Computed values

Formula & Symmetry & System & Theory & Atomic volume [Å3/atom] \\
\hline
ZnHgSSe & R3m & -0.5% biaxial strain in the (0001) plane & PET-OMAD-S+D3(BJ) (machine-learned potential) & 22.9 \\